DFT results

PtBaC₃ (R3̄m) by r²SCAN -> resistivity at 300 K 6.4 μΩ cm
PbTlCdPd₃ (P6̄m2) by GGA-PBEsol -> resistivity at 300 K 13.3 μΩ cm
GaRuTcW (F4̄3m) by GGA-PBEsol -> resistivity at 300 K 20.8 μΩ cm
MgB (P6₃/mmc) by r²SCAN -> resistivity at 300 K 6.9 μΩ cm
IrLi (R3m) by r²SCAN -> resistivity at 300 K 9.9 μΩ cm
Pt2Al3 (P-3m1) by r²SCAN -> resistivity at 300 K 6.0 μΩ cm
anti-NiAs-type NbN by r²SCAN -> resistivity at 300 K 17.8 μΩ cm [experiment: NbN (cubic, Fm-3m): resistivity = 58 μΩ cm]
Be₅Pd₂Y (P6̄m2) by r²SCAN -> resistivity at 300 K 27.8 μΩ cm
SnCa₃H (Pm3̄m) by r²SCAN -> resistivity at 300 K 26.2 μΩ cm
ZnNi₂Si (Fm3̄m) by GGA-PBEsol -> resistivity at 300 K 9.8 μΩ cm
CuZrSiP (P4/nmm) by GGA-PBEsol -> resistivity at 300 K 15.9 μΩ cm
ordered Na₀.₅Li₀.₅Pd (P6̄m2) by r²SCAN -> resistivity at 300 K 3.5 μΩ cm
GaIrTh (P6̄2m) by r²SCAN -> resistivity at 300 K 52.5 μΩ cm
antiperovskite SnLa₃C by r²SCAN -> resistivity at 300 K 96.5 μΩ cm
Be₂Ir₂Th (I4/mmm) by r²SCAN -> resistivity at 300 K 16.8 μΩ cm
RhLaC₂ (Amm2) by r²SCAN -> resistivity at 300 K 86.5 μΩ cm
In₃Ca (Pm3̄m) by r²SCAN -> resistivity at 300 K 11.7 μΩ cm
BiPd (P6₃/mmc) by GGA-PBEsol -> resistivity at 300 K 11.3 μΩ cm
Ti₂CsSb₂H (P4/mmm) by GGA-PBEsol -> resistivity at 300 K 27.1 μΩ cm